Computed values

1. gaseous TaCl4(NH2)⁺, doublet, cation of: amidotetrachlorotantalum: ωB97X-D3(BJ) Hirshfeld spin population of the amido group 0.91
2. gaseous IrF3(NH2)⁺, triplet, cation of: amidotrifluoroiridium: ωB97X-D3(BJ) (remark: a ground state's spin is unsure) Hirshfeld spin population of the amido group -0.61